| Formula | Symmetry | Method | Basal-plane ρλ [10⁻¹⁶ Ω m²] | c-axis resistivity–mean free path product [10⁻¹⁶ Ω m²] |
|---|---|---|---|---|
| NbCuRhAl | P4mm | r2SCAN | 8.517 | 17.76 |
| Pt-Cu compound PtCu | P6$_{3}$/mmc, hexagonal | PBEsol | 7.404 | 6.639 |